Relaxed structures from a DFT study of B on Al's site next to Ca on Al's site in AlN (P63mc)

They can include metastable forms, forms that only their symmetry keeps from distorting, and reference structures, such as a clean host or a free molecule. Many lattices were held, and may come from another functional. Learned potentials proposed many of the starting structures, and made any amorphous part.

A supercell with the defect (78 Al, 1 B, 1 Ca and 80 N atoms, charge +1, net moment 2 μB), relaxed in HSE06:
160
Lattice="-12.4285 0 0 6.2142 -5.3817 9.9579 -1.5536 13.4542 0" pbc="T T T"
Al -12.384 1.727 0
Al -9.254 1.817 0.016
Al -10.86 4.479 0.007
Al -1.529 4.464 0.001
Al -3.113 7.14 0.008
Al -12.413 7.162 0.005
Al -9.333 7.201 0.004
Al -6.218 7.177 0.005
Al -1.571 9.71 0.008
Al -10.922 9.927 0.015
Al -7.777 9.869 0.003
Al -9.283 12.594 0.014
B -11.889 12.868 0.148
N -10.52 -0.693 1.581
N -1.906 -0.693 1.775
N -1.554 9.62 1.834
N -7.688 -0.881 1.901
N -4.672 -0.889 1.889
N -6.189 1.809 1.897
N -3.12 1.83 1.889
N 0.022 1.761 1.896
N -9.251 1.856 1.901
N -10.856 4.473 1.904
N -7.747 4.507 1.898
N -4.663 4.484 1.896
N -1.539 4.466 1.9
N -3.125 7.121 1.902
N 0.027 7.129 1.9
N -9.321 7.186 1.905
N -6.212 7.178 1.905
N -10.883 9.885 1.904
N -7.76 9.867 1.906
N -4.65 9.859 1.896
Ca -1.515 11.755 2.288
Al -7.727 0.914 2.493
Al -4.656 0.908 2.494
Al -10.787 0.966 2.456
Al -1.58 1.023 2.535
Al -9.288 3.622 2.496
Al -6.206 3.597 2.493
Al -3.114 3.622 2.496
Al 0.018 3.588 2.484
Al -10.86 6.264 2.493
Al -7.766 6.291 2.488
Al -4.673 6.264 2.497
Al -1.547 6.267 2.486
Al -3.106 8.907 2.498
Al 0.005 8.917 2.49
Al -9.321 8.976 2.491
Al -6.212 8.958 2.494
Al -7.752 11.648 2.511
Al -4.762 11.609 2.538
Al -10.788 11.682 2.455
N 1.568 0.881 4.349
N -9.326 -1.773 4.352
N -6.202 -1.8 4.405
N -3.105 -1.801 4.408
N -7.75 0.895 4.388
N -4.649 0.895 4.392
N -1.554 0.901 4.4
N -9.315 3.585 4.391
N -6.207 3.59 4.398
N -3.112 3.592 4.396
N 0.002 3.574 4.38
N -7.776 6.279 4.391
N -4.668 6.278 4.398
N -1.558 6.272 4.39
N 1.552 6.273 4.394
N -9.317 8.98 4.397
N -6.207 8.967 4.394
N -3.108 8.96 4.401
N 0.003 8.967 4.388
N 0.001 -1.779 4.546
Al -7.761 -0.897 4.979
Al -4.658 -0.893 5.001
Al -1.548 -0.898 5.027
Al 1.556 -0.897 5.017
Al -9.308 1.785 4.968
Al -6.204 1.795 4.982
Al -3.11 1.804 5
Al 0.017 1.783 4.978
Al -7.766 4.481 4.973
Al -4.661 4.495 4.997
Al -1.55 4.479 4.978
Al 1.553 4.475 4.967
Al -9.33 7.178 4.969
Al -6.222 7.17 4.972
Al -3.111 7.168 4.986
Al -0.007 7.175 4.969
Al -7.752 9.86 4.992
Al -4.652 9.851 5
Al -1.552 9.873 4.99
Al 1.545 9.879 4.958
N -6.18 -3.607 6.904
N -3.107 -3.6 6.904
N 0.005 -3.602 6.898
N 3.109 -3.576 6.862
N -7.751 -0.91 6.88
N -4.656 -0.898 6.892
N -1.572 -0.883 6.916
N 1.579 -0.887 6.905
N -6.207 1.79 6.878
N -3.11 1.81 6.894
N 0.005 1.785 6.875
N 3.112 1.776 6.864
N -7.775 4.47 6.873
N -4.667 4.515 6.909
N -1.557 4.481 6.878
N 1.544 4.468 6.861
N -9.341 7.175 6.879
N -6.248 7.157 6.875
N -3.127 7.173 6.895
N -0.017 7.176 6.867
Al 0.005 -1.791 7.442
Al 3.094 3.567 7.441
Al -7.793 6.259 7.426
Al 1.521 6.26 7.419
Al 3.108 8.984 7.428
Al -6.198 -1.806 7.476
Al -3.108 -1.797 7.481
Al 3.119 -1.788 7.475
Al -7.76 0.89 7.465
Al -4.656 0.898 7.477
Al -1.557 0.909 7.483
Al 1.559 0.898 7.479
Al -6.212 3.583 7.458
Al -3.116 3.606 7.48
Al -0.008 3.579 7.464
Al -4.696 6.315 7.485
Al -1.566 6.276 7.454
Al -6.191 8.921 7.486
Al -3.092 8.969 7.476
Al 0.006 8.97 7.458
N 4.673 -4.458 9.328
N 3.069 3.545 9.334
N -6.197 3.581 9.347
N 1.488 6.251 9.318
N -4.562 -4.662 9.424
N -1.517 -4.47 9.377
N 1.576 -4.485 9.367
N -6.178 -1.847 9.381
N -3.102 -1.8 9.374
N 0.007 -1.783 9.358
N 3.12 -1.785 9.37
N -4.652 0.889 9.372
N -1.564 0.919 9.379
N 1.544 0.896 9.371
N 4.673 0.883 9.37
N -3.144 3.639 9.383
N -0.018 3.585 9.367
N 4.402 6.127 9.356
N -1.576 6.276 9.356
N -4.773 6.449 9.422
Al 2.961 7.234 9.833
Al 3.114 -3.564 9.945
Al 1.541 4.465 9.944
Al -0.031 7.177 9.942
Al 0.03 -3.565 9.953
Al -1.543 -0.883 9.951
Al 1.555 -0.894 9.951
